Relaxed structures from a DFT study of CoCp(CO)2 adsorbed on Ge(100)-(2×1), with one H on each dimer atom

They can include metastable forms and reference structures, such as a clean host or a free molecule. Learned potentials proposed many of the starting structures, and made any amorphous part.

A slab (C7CoGe56H29O2), relaxed in r2SCAN+rVV10 with the first 32 atoms held:
95
Lattice="11.3135 0 0 0 11.3135 0 0 0 32" pbc="T T F"
H 3.677 0.849 5.007
H 9.331 0.846 5
H 4.808 1.98 5.007
H 10.467 1.982 5
H 0.846 3.674 5
H 6.505 3.677 5.007
H 1.982 4.811 5
H 7.637 4.808 5.007
H 3.674 6.503 5
H 9.334 6.505 5.007
H 4.811 7.639 5
H 10.465 7.637 5.007
H 0.849 9.334 5.007
H 6.503 9.331 5
H 1.98 10.465 5.007
H 7.639 10.467 5
Ge 2.828 0 5.937
Ge 8.485 0 5.937
Ge 0 2.828 5.937
Ge 5.657 2.828 5.937
Ge 2.828 5.657 5.937
Ge 8.485 5.657 5.937
Ge 0 8.485 5.937
Ge 5.657 8.485 5.937
Ge 1.414 1.414 7.352
Ge 7.071 1.414 7.352
Ge 4.243 4.243 7.352
Ge 9.899 4.243 7.352
Ge 1.414 7.071 7.352
Ge 7.071 7.071 7.352
Ge 4.243 9.899 7.352
Ge 9.899 9.899 7.352
Ge 11.292 0.021 8.758
Ge 8.507 2.806 8.758
Ge 2.807 2.851 8.756
Ge 0.024 5.635 8.757
Ge 5.635 5.679 8.759
Ge 2.851 8.462 8.759
Ge 8.462 8.507 8.758
Ge 5.679 11.29 8.757
Ge 4.242 1.414 10.081
Ge 7.071 4.243 10.085
Ge 9.9 7.07 10.081
Ge 1.415 9.899 10.085
Ge 9.898 1.412 10.253
Ge 1.418 4.245 10.252
Ge 4.245 7.073 10.257
Ge 7.067 9.895 10.254
Ge 5.657 2.825 11.444
Ge 8.485 5.66 11.443
Ge 11.312 8.484 11.445
Ge 2.833 11.312 11.444
Ge 0.003 2.83 11.705
Ge 2.831 5.659 11.717
Ge 5.656 8.484 11.724
Ge 8.481 11.308 11.708
Ge 1.497 1.336 12.992
Ge 6.986 1.488 12.998
Ge 4.329 4.158 13.005
Ge 9.822 4.324 12.99
Ge 7.157 6.987 13.008
Ge 1.331 7.156 13.006
Ge 9.974 9.813 12.999
Ge 4.16 9.984 13.01
Ge 7.967 3.345 14.245
Ge 0.518 10.794 14.247
Ge 5.125 0.53 14.27
Ge 3.358 2.294 14.259
Ge 6.21 5.109 14.252
Ge 10.779 6.184 14.257
Ge 9.016 7.952 14.269
Ge 2.282 9.036 14.255
H 5.501 0.167 15.715
H 2.967 2.671 15.7
H 8.343 2.974 15.691
H 5.865 5.466 15.706
H 11.154 5.789 15.697
H 8.653 8.327 15.715
H 2.638 8.687 15.708
H 0.146 11.169 15.693
H 3.033 5.731 15.778
O 5.559 8.392 15.924
C 4.998 7.826 16.757
C 3.013 5.748 16.859
H 1.417 7.262 17.297
H 4.566 4.226 17.406
C 3.827 4.946 17.719
C 2.15 6.562 17.662
Co 4.173 6.992 18.005
C 3.519 5.314 19.043
C 2.48 6.314 19.008
C 5.002 7.868 19.226
H 3.988 4.93 19.936
H 2.047 6.798 19.869
O 5.559 8.454 20.044

A slab (C7CoGe56H29O2), relaxed in r2SCAN+rVV10 with the first 32 atoms held:
95
Lattice="11.3135 0 0 0 11.3135 0 0 0 32" pbc="T T F"
H 3.677 0.849 5.007
H 9.331 0.846 5
H 4.808 1.98 5.007
H 10.467 1.982 5
H 0.846 3.674 5
H 6.505 3.677 5.007
H 1.982 4.811 5
H 7.637 4.808 5.007
H 3.674 6.503 5
H 9.334 6.505 5.007
H 4.811 7.639 5
H 10.465 7.637 5.007
H 0.849 9.334 5.007
H 6.503 9.331 5
H 1.98 10.465 5.007
H 7.639 10.467 5
Ge 2.828 0 5.937
Ge 8.485 0 5.937
Ge 0 2.828 5.937
Ge 5.657 2.828 5.937
Ge 2.828 5.657 5.937
Ge 8.485 5.657 5.937
Ge 0 8.485 5.937
Ge 5.657 8.485 5.937
Ge 1.414 1.414 7.352
Ge 7.071 1.414 7.352
Ge 4.243 4.243 7.352
Ge 9.899 4.243 7.352
Ge 1.414 7.071 7.352
Ge 7.071 7.071 7.352
Ge 4.243 9.899 7.352
Ge 9.899 9.899 7.352
Ge 11.29 0.022 8.757
Ge 2.806 2.85 8.758
Ge 8.507 2.806 8.757
Ge 0.021 5.635 8.758
Ge 5.635 5.68 8.757
Ge 2.851 8.464 8.757
Ge 8.462 8.508 8.759
Ge 5.679 11.291 8.759
Ge 4.243 1.414 10.085
Ge 7.07 4.243 10.08
Ge 9.899 7.072 10.085
Ge 1.414 9.899 10.081
Ge 9.895 1.41 10.254
Ge 1.413 4.241 10.253
Ge 4.245 7.074 10.252
Ge 7.073 9.902 10.257
Ge 2.825 0 11.444
Ge 5.66 2.828 11.443
Ge 8.485 5.654 11.444
Ge 11.312 8.489 11.444
Ge 8.484 -0.001 11.724
Ge 11.308 2.824 11.708
Ge 2.83 5.66 11.705
Ge 5.659 8.488 11.717
Ge 1.488 1.329 12.999
Ge 6.987 1.5 13.008
Ge 4.324 4.165 12.992
Ge 9.813 4.317 12.999
Ge 7.157 6.987 13.005
Ge 1.336 7.153 12.991
Ge 9.984 9.816 13.011
Ge 4.159 9.986 13.006
Ge 3.345 2.31 14.246
Ge 10.794 6.174 14.247
Ge 5.11 0.553 14.252
Ge 7.953 3.359 14.269
Ge 6.186 5.123 14.259
Ge 9.036 7.938 14.254
Ge 2.294 9.014 14.258
Ge 0.531 10.782 14.27
H 5.467 0.208 15.706
H 2.974 2.685 15.692
H 8.328 2.995 15.715
H 5.796 5.502 15.7
H 11.17 5.802 15.692
H 8.686 8.291 15.708
H 2.671 8.622 15.699
H 0.168 11.157 15.715
H 5.779 8.627 15.798
O 8.394 11.21 15.898
C 7.823 10.666 16.74
C 5.779 8.645 16.879
H 4.214 10.181 17.348
H 7.322 7.1 17.396
C 6.6 7.83 17.724
C 4.946 9.47 17.697
Co 6.979 9.873 18.001
C 5.301 9.218 19.037
C 6.323 8.201 19.054
C 7.807 10.776 19.203
H 6.803 7.81 19.937
H 4.893 9.71 19.907
O 8.36 0.07 20.008
